First-principles data

formula; space group; system; experiment; functional; remark; enthalpy of formation [eV atom⁻¹]
GeS2; Ibam; -; GeS2 (phase not stated): formation enthalpy -125.4 kJ/mol (298 K); PET-OMAD-S (machine-learned potential); doubtful: it includes the strain energy of another functional's geometry; -0.31
Sn2MgO3; Cmc21, orthorhombic; 2D slab, 1L nanosheet; -; revPBE+D3(BJ); doubtful: it includes the strain energy of another functional's geometry; -1.52
ordered Sc0.8In0.2N; R-3m, rhombohedral; -; -; PBEsol; -; -1.62
MgCa3Se4; Pm-3m, cubic; -; -; SevenNet-0 (machine-learned potential); -; -1.79